First-principles data

KMgAlH6 (space group P312) by DFT (r2SCAN) -> main component V_zz of the EFG tensor at H -0.52 ×10²¹ V/m², EFG asymmetry parameter η at the H site 0.96, modulus of the hydrogen nuclear quadrupole coupling e²Qq/h 0.036 MHz, highest-frequency H NQR line 0.036 MHz